Computed values

clean Cu(110) surface, Si atom (in C3H9Si; bonded to 3 C, and to 2 Cu of the surface) of the adsorbed product of the step SiMe3(NMe2) → SiMe3* + NMe2*, areal coverage of 0.93 per square nanometer; PBEsol ΔSCF on r2SCAN+rVV10 geometries (remark: its lab check passed, but had no case like this; the product may have lower forms); binding energy of the Si 2p3/2 photoemission line (zero at the Fermi level, calibrated using one measured line): 99.46 eV
InAl3As4 (P-43m), interstitial Pt, an ordered alloy, with the pure elements as reservoirs; r2SCAN with HSE06 band edges (remark: a lower state may be missing; not checked against measurements); formation energy ΔEf with the Fermi level at the center of the bandgap: 1.30 eV; favoured charge state with the Fermi energy at the middle of the band gap: 0.00 e
second TS of F⁻-induced Ga–N bond scission in aqueous Ga(NH2)2(NH3)-NHGa(NH2)2(NH3) (a molecular model of GaN), 3 further explicit waters, etchant at 1 mol/L, a path on which the metal first binds the new group; at this point: Ga-N breaks; B3LYP-D4/C-PCM; Ga–N distance to the leaving group: 2.973 Å; magnitude of the unstable-mode frequency: 108 1/cm
perovskite SrTiO3 with 1 Na for Sr and 1 Ta for Ti in 8 formula units, one quasi-random cell, stress-free, space group Cm, pseudocubic axes a ≤ b ≤ c; LDA (remark: not checked against measurements; its symmetry isn't settled; omits the quantum motion that keeps real SrTiO3 non-polar; includes local shifts around the defects); average a-axis polar displacement of titanium atoms: 0.034 Å; polar displacement parallel to b averaged over titanium sites: 0.046 Å; average c-axis polar displacement of titanium atoms: 0.046 Å
Si(111), with one OH on each top Si atom, ordered monolayer of the silanetriol C8H20O3Si (O-H* + R-Si(OH)3 → O-Si(OH)2R* + H2O, R = octyl), 3.13 molecules per nm², 2 per cell; rev-vdW-DF2 (remark: the silanes aren't cross-linked); n(gauche) for the tail bonds: 0 per cell; mean number of surface anchoring bonds: 1 per molecule; mean molecule–substrate silicon–oxygen bond distance: 1.65 Å
V_O–F complex near the m-HfO2(001)/a-SiO2 interface, 0.8 Å from interface 2, on the monoclinic HfO2 side; HISS (remark: one site in one model; includes a wider rearrangement of the stack; not checked against measurements); binding energy of F relative to a free F atom (positive if bound), charge state -1 before and after binding: 6.61 eV; binding energy (positive if bound) relative to a free F atom (Fermi level at the CBM of monoclinic HfO2): 6.61 eV
wurtzite aluminum nitride (P6_3mc, hexagonal), As interstitial, charge q = 0, spin moment 1 μB, n_def = 1×10²⁰ cm⁻³, orientationally averaged; PBEsol (partly with r2SCAN force constants) + T-matrix and Boltzmann transport (remark: the same calculation in r2SCAN missed its lab check; leaves out scattering by the defect's spin or reorientation); κph at T = 200 K: 116 W/(m K); κph at T = 400 K: 73.8 W/(m K); κph at T = 600 K: 56.5 W/(m K)
rearranged form of amorphous HfO2 with F, then modified (added HF: 5.0 per nm²), recoil ejection of HF from the surface, HF with 1 F-Hf bond to the surface given a translational kick straight out along the normal, its F starting 2.49 Å under the highest atom, in a 1.19 nm² cell at 0 K; r2SCAN molecular dynamics (remark: not checked against measurements; a learned potential made the glass); estimated asymptotic outward kinetic energy of HF for an initial recoil energy of 1.721 eV: 0.24 eV; estimated asymptotic outward kinetic energy of HF for an initial recoil energy of 2.869 eV: 1.44 eV
clean TiC(100) surface, ordered monolayer of the carboxylic acid C13H26O2 (R-COOH → RCOO* + ½ H2, R = dodecyl), grafting density 5.36 molecules/nm², 1 per simulation cell; rev-vdW-DF2 (remark: not checked against measurements); reaction energy per molecule relative to the uncoated surface and gas-phase molecules (negative = favorable): -1.86 eV; ΔE_rxn per unit area (vs uncoated surface + gas, negative if exothermic): -10.0 eV/nm²; work function of the bare surface: 4.66 eV
interstitial hydrogen in amorphous indium hafnium zinc oxide (In:Hf:Zn = 3:1:2); DD-PBE0 + transition-state theory with r2SCAN prefactors (remark: a learned potential made the glass; the activation energy is too high, to judge by measurements on In-Ga-Zn oxides); σEa of the defect diffusion coefficient over samples, charge +1, 100 to 400 °C: 0.20 eV
amorphous In-Ga-Zn oxide (In:Ga:Zn = 2:1:3), In atom (bonded to 6 O at 2.08 to 2.40 Å), defect-free, quenched sample 6; HSE06 on r2SCAN geometries (remark: such values missed their lab check, which had only other elements; a learned potential made the glass); C_Q (e²qQ/h) of ¹¹⁵In: 189 MHz
H_i defect in amorphous In-Si oxide, cation ratio In:Si = 5:1, charge state q = +1, hydroxyl with r(O–In) = 2.14, 2.14, 2.32 Å and r(H···O) = 1.55 Å to the next O; r²SCAN (remark: a learned potential made the glass; this method's wavenumbers just missed their lab check); harmonic O–H stretch wavenumber: 2700 1/cm; interatomic distance of the O–H bond: 1.015 Å; net atomic charge of H from Bader analysis: 0.63 e
ordered Hf0.5Zr0.5O2 (Pc, monoclinic), pair made of O-site N and Hf-site Ga, polar orthorhombic phase, Hf and Zr in alternate (001) planes, charge +2, on the O site with 2 Hf at 2.12 to 2.24 Å and 2 Zr at 2.15 to 2.26 Å, atom: O with 1 N at 1.47 Å, 1 Hf at 2.25 Å and 2 Zr at 2.26 to 2.30 Å, 1.5 Å from the defect; r²SCAN; ground-state Bader charge of O: -0.92 e; Bader charge difference Δq of O (defective minus pristine crystal): 0.42 e
clean Rh(111) surface, band of the bend of CH bonded to two C and Rh (mixed with the C-C stretch of CH bonded to two C and Rh; the 3rd highest in wavenumber of 6 such; 2 modes per cell) at the reacting site after the step RuCp2 → Ru(C5H5)* + C5H5*, slab model with a cell area of 1.0 nm²; r2SCAN+rVV10 (remark: such values missed their lab check in r2SCAN+rVV10; the product may have lower forms); position of the band's lowest-lying mode in the harmonic approximation: 1042 1/cm; harmonic frequency ω of the band's highest-frequency mode: 1052 1/cm
the reaction Cu(dmap)2* → Cu(dmap)* + dmap* on Al-terminated θ-CuAl2(001) precovered with 21.9 Cu per nm², 1.83 nm² cell, dmap: 1-dimethylamino-2-propoxide; r2SCAN+rVV10//rev-vdW-DF2 (remark: the same calculation in rev-vdW-DF2 missed its lab check on clean surfaces' barriers; the layer has a lower arrangement that the search missed; the saddle has no imaginary mode on a rigid slab; the layer rearranges into a lower form than its reference; the layer is metastable; the clean surface was searched harder than the layer; the clean surface's value is doubtful); ETS(covered) − ETS(clean), both relative to the gas phase: 0.26 eV
Ti-N bond breaking by aqueous HF etchant on surface-oxidized Ti nitride (surface cluster model Ti(OH)3-NHTi(OH)3), 3 added explicit waters, c(etchant) = 1 mol/L, via initial addition of the new group to the metal; ωB97M-V/SMD//B3LYP-D4 (remark: this method missed its lab check; the change with temperature is unreliable; rough, as its top isn't a saddle; the metal has fewer neighbors than in many solids, so may react far more easily than its film; the metal may hold too few waters; ωB97M-V's barriers on metals are below measured ones; forms with a further bridge, which can be much lower, were left out); Gibbs free energy barrier at 80 °C (largest rise from the reactants or any preceding minimum): 25.5 kJ/mol; per-bond log10 TST rate (rate in s⁻¹) for 1 M etchant at T = 80 °C: 9.1
Al3Ru2 (I4/mmm, tetragonal), Ir diffusion via vacancies, Al-site species + V_Al pair, chemical-potential range cut off by elemental precipitation or spontaneous vacancies, stability against other compounds not imposed; optB86b-vdW on r2SCAN geometries (remark: the same calculation in r2SCAN missed its lab check; an upper bound; diffusion in real samples may be far faster); activation energy of diffusion with equilibrium vacancies, Ru-rich: 2.43 eV; activation energy of diffusion with equilibrium vacancies, Al-rich: 3.54 eV
bilayer of CdI2-type ZnBr2 on SnS2 with parallel layers in AbC/AbC stacking, stacking order: bottom → top, anions: uppercase, in-plane lattices: strained to match; HSE06-D3(BJ) on r2SCAN+rVV10 geometries (remark: not checked against measurements); dipole potential step (upper vacuum relative to lower vacuum): 80.9 mV
Ga-Zn-O in the amorphous phase (Ga:Zn at. ratio 5:1), O atom (bonded to 3 Ga; 2.62 Å from the defect) at an O vacancy with one H 2.0 Å away (charge -1; as H on metal; the missing O was bonded to 3 Ga; the metals nearest to the vacant site are Ga at 1.2 Å, Ga at 1.5 Å, Ga at 2.9 Å, Ga at 3.3 Å and Ga at 3.5 Å); HSE06 on r2SCAN geometries (remark: such values missed their lab check; a learned potential made the glass; metals trap two of the electrons; includes a lasting rearrangement of the glass); ¹⁷O quadrupolar coupling constant C_Q: 5.45 MHz
α-cristobalite SiO2(101) with 4.9 single silanols per nm², band of the Si-O stretch of O bonded to Si and Zn (mixed with the Zn-O stretch of O bonded to Si and Zn; one mode per cell) at the reacting site before the step Zn-O-H* + Hf(NMe2)4 → Zn-O-Hf(NMe2)3* + HNMe2 (earlier: ZnMe2 binds at O-H and loses Me as CH4, then H2O replaces the grafted group's Me with OH, releasing CH4), 1.6 nm² cell; rev-vdW-DF2 (remark: such values missed their lab check in r2SCAN+rVV10); wave number (harmonic): 1041 1/cm
reaction Ni(EtCp)2* → Ni(EtCp)* + (EtCp)* on Al/Ni-terminated NiAl(110) precovered with 4.9 C2H5 per nm², periodic surface cell of 1.64 square nanometres; harmonic transition-state theory on RPBE//rev-vdW-DF2 (remark: only an estimate, as no saddle converged; may be too fast, as any rise to the separated fragments isn't counted); log10 of the reactive sticking coefficient at 300 °C, neglecting site blocking by the layer: -36.5
cubic Y2O3 (Ia-3), Ge on Y's site next to a vacancy of Y, charge -1, spin 1/2, on the Y site with 6 O at a mean 2.28 Å and the Y site with 6 O at a mean 2.28 Å, about C1 symmetry, nucleus: O with 1 Ge at 1.81 Å and 3 Y at 2.42 to 2.50 Å, 2.89 Å from the atom with the most spin; HSE06 (remark: this charge is never the stable one); ¹⁷O hyperfine coupling (Axx + Ayy + Azz)/3: -2.12 MHz; axial component of the ¹⁷O hyperfine tensor, (A∥ − A_iso)/2: -3.56 MHz; ¹⁷O quadrupole coupling constant: -5.12 MHz; asymmetry parameter η: 0.04; atomic spin population (Voronoi partitioning): 0.017 electrons; p-projected spin magnetization within the atom's PAW sphere: 0.016 electrons
3C-silicon carbide, C-site Ga, q = +1, spin state 2S = 2; HSE06 (remark: rough, as its electronic state depends on the k-points); Ga self-force constant along the softest principal axis: 14.0 eV/Å²; Ga self-force constant in the principal direction of intermediate stiffness: 14.0 eV/Å²; on-site spring constant k_max of gallium in the direction of greatest stiffness: 24.3 eV/Å²
C/h-BN (one atom on a pristine free-standing monolayer); rev-vdW-DF2 on r2SCAN+rVV10 geometries (remark: barely checked against measurements; a lower state that displaces an atom of the sheet isn't counted); binding energy at the most stable site (relative to the free atom, positive if bound): 1.15 eV